SmZrSn in I4/mmm / r2SCAN meta-GGA (remark: 4f levels left out) / calculated band gap: 0.0 eV
Cs2KMoCl6 in Fm-3m / HSE06 hybrid DFT / calculated band gap: 3.6 eV
Zn2Ge3O8 in P4332 / HSE06 hybrid DFT / calculated band gap: 4.6 eV
NaVO2F2 in P2/c / HSE06 hybrid DFT / calculated band gap: 4.6 eV
BeZnSn2As4 in I-42m / HSE06 hybrid DFT / calculated band gap: 0.8 eV
SrTh2Te5 in I4/mcm / HSE06 hybrid DFT (remark: without spin-orbit coupling) / calculated band gap: 0.4 eV
Ca4HgSe5 in R3m / r2SCAN meta-GGA / calculated band gap: 0.9 eV
chalcopyrite LiInSe2 in I-42d / r2SCAN meta-GGA / calculated band gap: 2.1 eV [experimental value: LiInSe2 (Pna21): band gap 2.83 eV (298 K)]